Calculated properties

* MgHg2Cd2Te5 (I-4m2): HSE calculated direct band gap 1.05 eV